| Formula | Symmetry | System | Method | Remark | Result |
|---|---|---|---|---|---|
| Zn₂In₃AlO₈ | R3̄m | tin at the indium position, 1-in-6 replacement | r2SCAN+rVV10 | - | calculated widest gap near the Fermi level 1.955 eV; calculated gap between filled and empty levels 0.000 eV |
| BaPdP | P-6m2 | - | rev-vdW-DF2 | doubtful | density of states within about 0.4 eV of the Fermi level 0.712 states/eV per atom |
| CdSiPAs | I2₁2₁2₁ | - | PET-OMat-S+D3(BJ) (machine-learned potential) | - | volume 22.3 Å³ per atom |
| ZrRu6P4 | P-6m2 | neutral Ru vacancy (11-fold site), 33-atom cell, from the pure elements | MACE-MPA-0 (machine-learned potential) | - | formation energy 1.40 eV |